## Pb2CdS3 (space group Immm), (001)-oriented surface, 6.1 Å thin film
DFT-HSE06 results
IP: 4.60 eV

## VMo6 (space group R-3m), (0001)-oriented surface, 6.3 Å thin film
HISS results
remark: doubtful: it includes the strain energy of another functional's geometry
specific surface energy: 3.72 J/m^2